amorphous HfO2 with 6.7 OH per nm², reaction HfCl4 → HfCl3* + Cl* at a full inhibitor layer of butanoic acid (bound by nPrCOOH + OH* → C4H7O2* + H2O; 5.0 per nm²), 1.19 nm² cell, gas at 10 Pa
functional: transition-state theory on rev-vdW-DF2//r2SCAN+rVV10
remark: not checked against measurements; from a constrained structure, not a true saddle; one patch of a glass that a learned potential made; the inhibitors move aside, over an unknown barrier; the top may be a constrained point on the way into the layer; the top of the way in, as none of the reaction's own was located; with estimated vibrations
Arrhenius activation energy Ea with the adsorbed state as initial state, T = 250 °C: 1.56 eV
log10 of the first-order rate constant for reaction of the adsorbed species, in s⁻¹, at 250 °C: -3.6
log₁₀ of the forward reaction rate per surface site (s⁻¹) at 250 °C, back reaction ignored: -13.2